lithium manganese chloride (Li2MnCl4) [C2/m] / r2SCAN+rVV10 / magnetization M 0.00 Bohr magnetons per atom
strontium calcium iron fluoride (SrCaFeF6) [Imm2] / r2SCAN / magnetization M 0.00 Bohr magnetons per atom
Be11C4N2 [Pm] / r2SCAN+rVV10 / magnetization M 0.00 Bohr magnetons per atom
LiMoO2 [F-43m] / r2SCAN / magnetization M 0.00 Bohr magnetons per atom
NiRhF7 [C2221] / r2SCAN+U / magnetization M 0.00 Bohr magnetons per atom
CsSc2Au2 intermetallic [I4/mmm] / PBE / magnetization M 0.00 Bohr magnetons per atom
Ba3V2O8 [R-3m] / r2SCANh / magnetization M 0.00 Bohr magnetons per atom
strontium chromium oxide (Sr3CrO5) [I4/mcm] / PBE / magnetization M 0.00 Bohr magnetons per atom